First-principles data

According to DD-r²SCANH with spin-orbit coupling, trigonal ordered WTe0.5Se1.5 in P3m1 has a smallest vertical gap relative to the band gap Eg, both from DD-r2SCANH of 0.02 eV.
According to HSE06, hexagonal PbSnIr2O6 in P6_3/m has a net magnetization of 0.00 μ_B/atom.
According to r²SCAN, for the best-conducting or the mean polarisation, Ba7Bi8O24 in P-4m2 has an Epl of the lowest plasmon mode (best-conducting or average polarization) of 1.70 eV.
At the r²SCAN+rVV10 level, the (122) surface of InGe2As in Pmn21 shows a specific surface energy of 0.92 J/m².
At the r2SCAN level, triclinic CsB12N12(N3) in P1 shows a ρ of 2.37 g/cc, an energy relative to competing phases of 16 meV per atom and a crystal binding energy relative to isolated atoms of 6.44 eV/atom.
At the r²SCAN+U level, CrIr2V3O12 in Imm2 (temperature: 300, grain: 50) shows a four-phonon scattering fraction for heat-carrying modes at 300 K from the Boltzmann transport equation with r2SCAN+U of 2.5 %, a mean free path at which the normalized cumulative κph reaches 0.5 at 300 K in r²SCAN+U BTE calculations of 235.4 nm and a proportion of r2SCAN+U κ_lat remaining with grain-boundary scattering in 50 nm grains at 300 K of 28 %.
At the r2SCAN level, the (010) orthorhombic zirconium(IV) nitride surface in Cmmm shows a work function Φ of 4.64 eV.
At the r2SCAN level, cubic TaW in Fd-3m shows a bulk modulus of 259 GPa.
According to r2SCAN, triclinic ordered Hf0.25Ti0.75O2 in P-1 has a rigidity modulus of 70 GPa and an elastic modulus (E) of 182 GPa.
According to r2SCAN, cubic Pb4Ta6O19 in I23 has a ρ of 8.61 g/cc, an energy relative to competing phases of 69 meV per atom and a crystal binding energy relative to isolated atoms of 6.48 eV/atom.
According to r2SCAN, the (010) orthorhombic NaMgBr3 surface in Pnma (another cut) has a specific surface energy of 0.28 J/m².
According to Boltzmann equation in the hybrid HSE06, cubic CdIr2Te4 in Fd-3m (temperature: 300, grain: 50) has an orientationally averaged κph at T = 300 K from the BTE with HSE06 force constants of 12.68 W m-1 K-1, a phonon thermal conductivity κph in the direction where it is lowest, from the Boltzmann equation with HSE06 at 300 K of 12.68 W m-1 K-1, a ratio of maximum to minimum directional lattice thermal conductivity at 300 K from the Boltzmann transport equation with HSE06 of 1.00, a phonon ⟨Γ/ω⟩ at 300 K (HSE06, BTE) of 0.71 %, a relative coherence contribution to the lattice thermal conductivity at 300 K (BTE, HSE06) of 1.62 % and a HSE06 mean lattice thermal conductivity κ_lat at 300 K including boundary scattering in 50 nm grains of 3.3 W m-1 K-1.
At the r2SCAN level, the (001) tetragonal NaZnP surface in P4/nmm shows an ionization energy of 2.40 eV.
At the r2SCAN level, rhombohedral YNbN2 in R-3m shows a rigidity modulus of 150 GPa and an elastic modulus (E) of 374 GPa.
According to r2SCAN, the (120) orthorhombic SnBrF surface in Pna2_1 (remark: perhaps lowered by a distortion) has a specific surface energy of 0.20 J/m².
According to revTPSS, Sc4Mo3 in R-3 has a calculated bandgap energy of 0.00 eV.
At the r2SCAN level, the (130) orthorhombic ZnGaGeN3 surface in C222_1 shows a specific surface energy of 1.96 J/m².
At the PBEsol level, LiCuSi in Pnma shows a net magnetization of 0.00 μ_B/atom.
According to r2SCAN, monoclinic Hf3Zr2NbN6 in C2/m has an atomic volume of 11.6 Å^3/atom.
According to AMSET without the carriers' screening of phonons (r²SCAN's bands fitted to HSE06's, with spin-orbit coupling), AgScTe2 in P63mc (temperature: 900, bands: hse06, carriers: holes, doping: 19) has an AMSET-calculated hole mobility μh at 900 K of 40 cm² V⁻¹ s⁻¹, an AMSET hole mobility along the second-best axis at 900 K of 51 cm² V⁻¹ s⁻¹, a Fröhlich scattering fraction for holes in the impurity-free crystal at 900 K of 97 %, a Fröhlich scattering rate for holes in the pristine material at 900 K of 121.7 per ps, a μh (p = 10¹⁹ cm⁻³, 900 K, AMSET) of 35 cm² V⁻¹ s⁻¹ and a p-type conductivity at p = 10¹⁹ cm⁻³ and 900 K (AMSET) of 56 S/cm.
According to r2SCAN, orthorhombic LiHf2N3 in Immm has a formation energy from the elements of -1.78 eV/atom.
At the DD-r²SCANH with spin-orbit coupling level, tetragonal PbSi2O6 in P4_2/mnm shows a calculated bandgap energy of 4.22 eV.
According to HSE06, HgSnF6 in P-1 (carriers: electrons) has a me* (HSE06, lightest direction) of 0.41 m_0, a me* (HSE06, heaviest direction) of 0.45 m_0, an electron density-of-states effective mass (HSE06) of 0.42 m_0, an assured HSE06 electron DOS effective mass of 0.42 m_0, an n-type Fermi surface complexity factor Nv*K* from HSE06 of 1 and an assured n-type complexity factor calculated with the HSE06 hybrid functional of 1.
According to r2SCAN, tetragonal NbAl in P4/mmm has a net magnetization of 0.00 μ_B/atom.
At the r²SCAN+rVV10 level, Mn2ZnAl6Sb6Te3 in R3 shows a formation energy from the elements of -0.32 eV/atom.
According to HSE06, InTaF6 in R-3 has a calculated bandgap energy of 4.55 eV.
According to r²SCAN+rVV10, triclinic Tl2PtAs4Se8 in P-1 has a rigidity modulus of 9 GPa and an elastic modulus (E) of 23 GPa.
According to r²SCAN, with independent particles, cubic ErTaRu2 in Fm-3m has a film k at 365 nm of 2.65 and a 365 nm refractive index (RI) of the film of 3.68.
According to r2SCAN, the (010) surface of Zn5CrSn5N12 in Pc (no spin) has a specific surface energy of 1.66 J/m².
At the r2SCAN level, alpha-mercury sulfide in P3_121 shows a ρ of 7.62 g/cc, an energy relative to competing phases of -140 meV per atom and a crystal binding energy relative to isolated atoms of 1.95 eV/atom. Experimentally, HgS (P3121) has a density of 8.1 g/cm³ (trigonal, red, 293 K). Experimentally, HgS (phase not stated) has a cohesive energy of 398.3 kJ/mol (enthalpy of atomisation at 298.15 K).
At the r2SCAN level, Rb4Ga4Ge19 in P-43n shows an atomic volume of 23.4 Å^3/atom.
At the r2SCAN level, tetragonal Ba3LaIr in P4/mmm shows a ρ of 5.25 g/cc, an energy relative to competing phases of 51 meV per atom, a crystal binding energy relative to isolated atoms of 3.71 eV/atom and a Fermi-level density of states of 0.66 per eV per atom.